Calculated properties

Compound; Space group; System; lab value; Theory; Remark; Result
Ga6InAlTe4Se4; #1; -; -; DFT (LDA); -; directional harmonic mean hole mass ⟨1/mh*⟩⁻¹ 0.310 mₑ
CaKRbH4; #107; -; -; DFT-PBEsol; doubtful; directional harmonic mean hole mass ⟨1/mh*⟩⁻¹ 1.898 mₑ
Ag2SiSTe2; #36; -; -; DFT (r2SCAN); -; directional harmonic mean hole mass ⟨1/mh*⟩⁻¹ 0.682 mₑ
ThK4O4; #12; -; -; DFT-PBEsol; doubtful; directional harmonic mean hole mass ⟨1/mh*⟩⁻¹ 2.981 mₑ
BiScBa2O6; #148; -; -; SOGGA; doubtful; directional harmonic mean hole mass ⟨1/mh*⟩⁻¹ 2.261 mₑ
InGaAl2P2SbAs; Cm; -; -; DFT (r2SCAN); doubtful; directional harmonic mean hole mass ⟨1/mh*⟩⁻¹ 0.276 mₑ
K2AgBr5; I4mm; -; -; LAK; -; directional harmonic mean hole mass ⟨1/mh*⟩⁻¹ 0.337 mₑ
Sb2ScAlO6; #160; -; -; DFT-PBEsol; doubtful; directional harmonic mean hole mass ⟨1/mh*⟩⁻¹ 1.520 mₑ
Pt3NiO8; R-3m; -; -; vdW-DF2; doubtful; directional harmonic mean hole mass ⟨1/mh*⟩⁻¹ 7.296 mₑ
La2YIn3Se4S2; P-1; -; -; DFT-PBEsol; -; "directional harmonic mean hole mass ⟨1/mh*⟩⁻¹ 0.322 mₑ; alloy formation enthalpy from the C2/m parent compounds La2YIn3S6 and La2YIn3Se6 -1.566 meV atom⁻¹"
ZrSSe; P2/m; sheet, 2 layers; -; rVV10; -; directional harmonic mean hole mass ⟨1/mh*⟩⁻¹ 0.199 mₑ
CrSeI; #11; two-dimensional structure, 1 layer; -; hybrid DFT (HSE06); -; "directional harmonic mean hole mass ⟨1/mh*⟩⁻¹ 0.627 mₑ; maximum spin magnetic moment on a single atom 3.196 μ_B"
Pb2CN2Br2; C2/m; -; -; GLLB-SC; -; directional harmonic mean hole mass ⟨1/mh*⟩⁻¹ 0.744 mₑ
SrSiF; C2/m; -; -; DFT (LDA); doubtful; directional harmonic mean hole mass ⟨1/mh*⟩⁻¹ 1.070 mₑ
GaAl3S4F4; #156; -; -; HSE06+D3; -; "directional harmonic mean hole mass ⟨1/mh*⟩⁻¹ 2.051 mₑ; alloy formation enthalpy from the P3m1 parent compounds GaSF and AlSF 0.362 meV atom⁻¹"
CdMgCa4P2As2; #8; -; -; GLLB-SC; -; directional harmonic mean hole mass ⟨1/mh*⟩⁻¹ 0.421 mₑ
V2SeS3H2; Pm; -; -; vdW-DF2; -; "directional harmonic mean hole mass ⟨1/mh*⟩⁻¹ 1.643 mₑ; median ħω of optical transitions 3.074 eV; alloy formation enthalpy from the R3m parent compounds VSe2H and VS2H -1.36 meV atom⁻¹"
Ba4SiGe3N8; #81; -; -; DFT-PBEsol; -; "directional harmonic mean hole mass ⟨1/mh*⟩⁻¹ 1.119 mₑ; median ħω of optical transitions 6.324 eV; alloy formation enthalpy from the I-42d parent compounds BaSiN2 and BaGeN2 9.260 meV atom⁻¹"
GaAl3Cu4O8; #12; -; -; DFT (r2SCAN); doubtful; directional harmonic mean hole mass ⟨1/mh*⟩⁻¹ 4.560 mₑ
B4Te3SeS4; #1; -; -; DFT (r2SCAN); -; directional harmonic mean hole mass ⟨1/mh*⟩⁻¹ 0.556 mₑ
Mo2Sn2S5Se3; #8; two-dimensional structure, 1 layer; -; rVV10; doubtful; directional harmonic mean hole mass ⟨1/mh*⟩⁻¹ 0.707 mₑ
MgAsTe2Br; #12; -; -; DFT (r2SCAN); -; directional harmonic mean hole mass ⟨1/mh*⟩⁻¹ 0.420 mₑ
TlSbTeO6; #149; -; -; DFT (r2SCAN); -; directional harmonic mean hole mass ⟨1/mh*⟩⁻¹ 0.805 mₑ
Sc4TeSe5; C2; -; -; OFR2; -; directional harmonic mean hole mass ⟨1/mh*⟩⁻¹ 0.386 mₑ
YLiI4; #10; -; -; r²SCAN+D3(BJ); doubtful; directional harmonic mean hole mass ⟨1/mh*⟩⁻¹ 0.927 mₑ
AlScGa4Y2N8; #38; -; -; N12; doubtful; directional harmonic mean hole mass ⟨1/mh*⟩⁻¹ 2.289 mₑ
KRbSnI6; Pc; -; -; DFT (r2SCAN); doubtful; directional harmonic mean hole mass ⟨1/mh*⟩⁻¹ 3.294 mₑ
Ga4InAlTe3S3; #8; -; -; SCAN+rVV10; doubtful; directional harmonic mean hole mass ⟨1/mh*⟩⁻¹ 0.327 mₑ
SnZnNa2S4; #121; -; -; DFT (LDA); doubtful; directional harmonic mean hole mass ⟨1/mh*⟩⁻¹ 1.507 mₑ
RbScO2; I-42d; -; -; DFT (r2SCAN); -; directional harmonic mean hole mass ⟨1/mh*⟩⁻¹ 2.019 mₑ
AcAt3; #176; -; -; SCAN+rVV10; -; directional harmonic mean hole mass ⟨1/mh*⟩⁻¹ 0.560 mₑ
KRbCl2; #225; -; K0.5Rb0.5Cl (alloy, rock salt, Fm-3m): shear modulus = 8.34 GPa (300 K, Hill average from single-crystal constants, resonance); DFT-PBEsol; -; "directional harmonic mean hole mass ⟨1/mh*⟩⁻¹ 1.329 mₑ; G_Hill 11.27 GPa; isotropic Young's modulus in the Voigt–Reuss–Hill (VRH) scheme 28.83 GPa; elastic stiffness c11 48.96 GPa; elastic stiffness c12 8.18 GPa"